Simulation summary

3C-SiC in F4̄3m, C-site Sc (ScC), charge state +1, off-site Sc (interstitial–vacancy-like), free-carrier scattering neglected, defect concentration 1×10²⁰ cm⁻³ by PBEsol (partly with r²SCAN force constants) + T-matrix and Boltzmann transport (remark: the same calculation in r2SCAN missed its lab check on dopants that give free carriers; the defect's scattering is probably a little low; from a small supercell, whose images affect the defect strongly) → average inverse relaxation time for phonon-defect scattering at 2 THz (force-constant change ΔK only) 0.53 ns⁻¹, average inverse relaxation time for phonon-defect scattering at 3 THz (force-constant change ΔK only) 3.4 ns⁻¹, average inverse relaxation time for phonon-defect scattering at 4 THz (force-constant change ΔK only) 16 ns⁻¹, average inverse relaxation time for phonon-defect scattering at 6 THz (force-constant change ΔK only) 260 ns⁻¹, average inverse relaxation time for phonon-defect scattering at 8 THz (force-constant change ΔK only) 210 ns⁻¹, average inverse relaxation time for phonon-defect scattering at 12 THz (force-constant change ΔK only) 220 ns⁻¹